Computed values

Compound & Case & Functional & Remark & Thermodynamic charge transition level ε(+2/0) referenced to the InP valence band maximum [eV] \\
\hline
phosphorus occupying an indium lattice site near the interface of Al$_2$O$_3$ on In-terminated InP(001) & depth 0.9 Å into InP from interface 1 (top cation-terminated InP(001)/Al$_2$O$_3$ interface), bonded to 2 O and 2 P & HISS & one site in one model; includes a wider rearrangement of the stack; the same calculation in HSE06 missed its lab check & 1.30 \\